DFT results

[DFT (r2SCAN)] (110) 180° DW in polar Pca21-phase ZrO₂, a twin that exchanges a and b, by the operation (b,-a,-c) (remark: not checked against measurements; the cell's two walls differ): wall energy = 485 mJ/m²